am-SiO2 with a surface OH concentration of 4.1 per nm², C atom (in C3H9OSi; bonded to 3 H and O) of the adsorbed product of the step O-H* + SiMe3(OMe) → O-SiMe2(OMe)* + CH4, coverage 0.69 per nm² by HSE06 ΔSCF on r²SCAN+rVV10 geometries (remark: not checked against measurements; one small patch, and a learned potential made the glass; the surface is metastable, as it has a lower form; the product may have lower forms) → core-level C 1s binding-energy shift (relative to C bonded to 3 H and O in gaseous SiMe3(OMe)) 0.09 eV